Computed values

Within r2SCAN-D4/SMD//B3LYP-D4 with no outer waters, the aqueous conversion of [Ru(C2HO4)(H2O)5]²⁺ (octahedral, doublet, ligand bound by 1 carboxyl O, protonated at carboxyl O) to [Ru(C2HO4)(H2O)4]²⁺ (octahedral, doublet, ligand bound by 2 carboxyl O, protonated at carboxyl O) (balanced by liquid water; ligand, in any protonation state: oxalate) (remark: not checked against measurements) is found to have a standard Gibbs energy difference (products − reactants) at 25 °C of -0.8 kJ mol⁻¹.
Within PBE0-D3(BJ)/SMD//B3LYP-D4 with no outer waters, the aqueous conversion of [MoO2(C3H2O4)(OH)(H2O)]⁻ (distorted octahedral, singlet, ligand bound by 2 carboxyl O) to [MoO2(C3H2O4)(OH)]⁻ (trigonal bipyramidal, singlet, ligand bound by 2 carboxyl O) (balanced by liquid water; ligand, in any protonation state: malonate) (remark: not checked against measurements) is found to have a standard Gibbs energy difference (products − reactants) at 25 °C of -3.2 kJ mol⁻¹.
Within PBE0-D3(BJ)/SMD//B3LYP-D4 with no outer waters, the aqueous conversion of [Bi(C6H5N3)(H2O)8]³⁺ (tricapped trigonal prismatic, singlet, ligand bound by 1 ring N, protonated at ring N) to [Bi(C6H5N3)(H2O)7]³⁺ (square antiprismatic, singlet, ligand bound by 1 ring N, protonated at ring N) (balanced by liquid water; ligand, in any protonation state: benzotriazole) (remark: not checked against measurements) is found to have a standard Gibbs energy difference (products − reactants) at 25 °C of -8.2 kJ mol⁻¹.
the reaction [Ce(OH)$_{4}$(H$_{2}$O)$_{2}$] (distorted octahedral, S = 0) → [Ce(OH)$_{4}$(H$_{2}$O)] (trigonal bipyramidal, S = 0) in water (balanced by liquid water) was studied in LC-ωPBE-D3(BJ)/SMD//B3LYP-D4 with no outer waters (remark: not checked against measurements), where its standard Gibbs energy difference (products − reactants) at 25 °C equals 4.2 kJ mol⁻¹.
the aqueous conversion of [Zn(NH3)(H2O)5]²⁺ (octahedral, singlet) to [Zn(NH3)(H2O)3]²⁺ (tetrahedral, singlet) (balanced by liquid water) was studied in ωB97M-V/SMD//B3LYP-D4 with no outer waters (remark: not checked against measurements), where its standard Gibbs energy difference (products − reactants) at 25 °C equals 19.6 kJ mol⁻¹.
the aqueous conversion of [Ru(C6H4O2)(H2O)4]⁺ (octahedral, doublet, ligand bound by 2 phenolic O) to [Ru(C6H5O2)(OH)(H2O)4]⁺ (octahedral, doublet, ligand bound by 1 phenolic O, protonated at phenolic O) (balanced by liquid water; ligand, in any protonation state: catecholate) was studied in ωB97M-V/SMD//B3LYP-D4 with no outer waters (remark: not checked against measurements), where its standard Gibbs energy difference (products − reactants) at 25 °C equals 25.9 kJ mol⁻¹.
Within PBE0-D3(BJ)/SMD//B3LYP-D4 with no outer waters, the aqueous conversion of [Y(NH3)(H2O)7]³⁺ (square antiprismatic, singlet) to [Y(NH3)(H2O)6]³⁺ (capped trigonal prismatic, singlet) (balanced by liquid water) (remark: not checked against measurements) is found to have a standard Gibbs energy difference (products − reactants) at 25 °C of 6.4 kJ mol⁻¹.
the aqueous conversion of [Fe(C2H7O7P2)(OH)(H2O)4]⁺ (octahedral, sextet, ligand bound by 1 phosphoryl O, protonated at alcohol O and phosphoryl O ×3) to [Fe(C2H6O7P2)(H2O)4]⁺ (octahedral, sextet, ligand bound by 2 phosphoryl O, protonated at alcohol O and phosphoryl O ×2) (balanced by liquid water; ligand, in any protonation state: 1-hydroxyethane-1,1-diphosphonate) was studied in r2SCAN-D4/SMD//B3LYP-D4 with no outer waters (remark: not checked against measurements), where its standard Gibbs energy difference (products − reactants) at 25 °C equals -12.0 kJ mol⁻¹.
the aqueous conversion of [Si(C2HO4)(OH)3(H2O)] (trigonal bipyramidal, singlet, ligand bound by 1 carboxyl O, protonated at carboxyl O) to [Si(C2O4)(OH)2(H2O)2] (octahedral, singlet, ligand bound by 2 carboxyl O) (balanced by liquid water; ligand, in any protonation state: oxalate) was studied in PBE0-D3(BJ)/SMD//B3LYP-D4 with no outer waters (remark: not checked against measurements), where its standard Gibbs energy difference (products − reactants) at 25 °C equals 17.0 kJ mol⁻¹.
the aqueous conversion of [Ga(NH3)(OH)(H2O)4]²⁺ (octahedral, singlet) to [Ga(NH3)(OH)(H2O)3]²⁺ (trigonal bipyramidal, singlet) (balanced by liquid water) was studied in ωB97M-V/SMD//B3LYP-D4 with no outer waters (remark: not checked against measurements), where its standard Gibbs energy difference (products − reactants) at 25 °C equals 13.5 kJ mol⁻¹.
Within LC-ωPBE-D3(BJ)/SMD//B3LYP-D4 with no outer waters, the aqueous conversion of [CrF2(H2O)3] (square pyramidal, quintet) to [CrF2(H2O)4] (octahedral, quintet) (balanced by liquid water) (remark: not checked against measurements) is found to have a standard Gibbs energy difference (products − reactants) at 25 °C of 14.5 kJ mol⁻¹.
the aqueous conversion of [Cu(C3H4N2)2]⁺ (linear, singlet, ligand bound by 2 ring N, protonated at ring N ×2) to [Cu(C3H4N2)2(H2O)]⁺ (T-shaped, singlet, ligand bound by 2 ring N, protonated at ring N ×2) (balanced by liquid water; ligand, in any protonation state: imidazole) was studied in LC-ωPBE-D3(BJ)/SMD//B3LYP-D4 with no outer waters (remark: not checked against measurements), where its standard Gibbs energy difference (products − reactants) at 25 °C equals 14.1 kJ mol⁻¹.